Computed values

GaCu3La2Ge4 [P-4m2, no. 115] / GGA-PBEsol / average DOS within approximately ±0.4 eV of the Fermi level: 0.276 states/eV per atom
PtPd2Ag3 [P-3m1], Cu substituting for Pd (next to 6 Ag and 6 Pd), 8.33% Cu / GGA-PBEsol (remark: doubtful) / average DOS within approximately ±0.4 eV of the Fermi level: 0.631 states/eV per atom
Pt2S2SeTe [Cm, no. 8], Bi on the Pt site (next to 1 S, 2 Se and 3 Te), site fraction 1/12 / rVV10 / average DOS within approximately ±0.4 eV of the Fermi level: 0.268 states/eV per atom
Cu2GeS3 (copper germanium sulphide) [Imm2, no. 44], Te on the S site (next to 2 Cu and 2 Ge), site fraction 1/15 / GAM / average DOS within approximately ±0.4 eV of the Fermi level: 0.091 states/eV per atom
Ag2Pd4La [I4/mmm, no. 139] / GGA-PBEsol / average DOS within approximately ±0.4 eV of the Fermi level: 0.403 states/eV per atom
Ta4GaTe4S4 [F-43m] / r²SCAN+SOC / average DOS within approximately ±0.4 eV of the Fermi level: 0.500 states/eV per atom
SnSr2Sb2 [P4/mbm, no. 127] / LDA / average DOS within approximately ±0.4 eV of the Fermi level: 0.535 states/eV per atom
Pd4Gd2Si3Ge [Amm2, no. 38] / GGA-PBEsol / average DOS within approximately ±0.4 eV of the Fermi level: 0.605 states/eV per atom / spin polarization near the Fermi level: -17.87 % / Voigt–Reuss–Hill shear modulus: 53.68 GPa / Young's modulus (Voigt–Reuss–Hill average): 142.3 GPa / maximum zone-centre phonon frequency ω_max of the modelled cell: 418.0 cm-1 / highest spin magnetic moment among all atomic sites: 7.003 μB
TiAgCuAl9 [P4mm], neutral Al vacancy (next to 2 Ag, 8 Al and 2 Cu), 24-atom cell / r²SCAN+SOC / average DOS within approximately ±0.4 eV of the Fermi level: 0.395 states/eV per atom
In3Ag5 [Cmmm, no. 65], Au on the Ag site (site 1 of 3), site fraction 1/20 / optB88-vdW / average DOS within approximately ±0.4 eV of the Fermi level: 0.320 states/eV per atom
Ru3RhPt [P3m1] / HSE / average DOS within approximately ±0.4 eV of the Fermi level: 0.785 states/eV per atom
Ti3VC3N [Cm] / r²SCAN / average DOS within approximately ±0.4 eV of the Fermi level: 0.327 states/eV per atom
ZrPS [C2/m] / rMS-RPBEl / average DOS within approximately ±0.4 eV of the Fermi level: 0.173 states/eV per atom
Nb5Si3 (pentaniobium trisilicide) [Fmmm, no. 69], Ta on the Nb site (11-fold site), site fraction 1/20 / v2-sregTM / average DOS within approximately ±0.4 eV of the Fermi level: 0.417 states/eV per atom
V2WNb3C6 [Pm, no. 6], Mo on the Nb site (site 3 of 3), site fraction 1/6 / rMS-RPBEl / average DOS within approximately ±0.4 eV of the Fermi level: 0.430 states/eV per atom
Ga2Au6Sr [C2/m, no. 12], neutral Sr vacancy, 36-atom supercell / HSE / average DOS within approximately ±0.4 eV of the Fermi level: 0.294 states/eV per atom